Computed values

r2SCAN+SOC gives C4 Ta2 Ti3(001) in C2/m (6.5 Å thick film) (remark: doubtful: it includes the strain energy of another functional's geometry) a γ_surf of 2.74 J m-2.
DFT-PBEsol predicts that the (001) surface of Pt4AuSn in P21/m (13.8 Å film) has a γ_surf of 1.20 J m-2.
DFT-HSE06 predicts that the (0001) surface of CoNi in R-3m (8.0 Å film) (remark: doubtful: it includes the strain energy of another functional's geometry) has a γ_surf of 1.12 J m-2.
HISS predicts that ordered AlP₀.₆As₀.₄(100) in C2 (4.4 Å thick film) (remark: doubtful: it includes the strain energy of another functional's geometry) has a γ_surf of 1.48 J m-2.
GAM gives thallium(III) selenide(010) in C2/c (12.6 Å thick film) (remark: doubtful: it includes the strain energy of another functional's geometry) a γ_surf of 0.12 J m-2.
DFT-HSE06 predicts that Ni2 Ti3(110) in P4/mmm (6.3 Å thick film) (remark: doubtful: it includes the strain energy of another functional's geometry) has a γ_surf of 1.76 J m-2.
PBEsol+D3 predicts that the (111) surface of Cs2CeI6 in Fm-3m (20.3 Å film) (remark: doubtful: it includes the strain energy of another functional's geometry) has a γ_surf of 0.16 J m-2.
DFT-r2SCAN gives the (100) surface of LaIrAuAl5 in Imm2 (10.3 Å film) a γ_surf of 1.41 J m-2.
DFT-r2SCAN gives Au2 In3 Pt1 Y3(101̄0) in P6̄2m (6.6 Å thick film) a γ_surf of 1.40 J m-2.
PET-MAD-S 1.6 (machine-learned potential) gives ε-Ag₃Sn(100) in Pmmn (4.8 Å thick film) a γ_surf of 0.68 J m-2.
rVV10+SOC gives Al1 Fe2 Pt3(010) in Cmmm (5.8 Å thick film) (remark: doubtful: it includes the strain energy of another functional's geometry) a γ_surf of 1.90 J m-2.
DFT-PBEsol gives Co2 Ni1 Pd2(110) in I4mm (3.7 Å thick film) a γ_surf of 2.24 J m-2.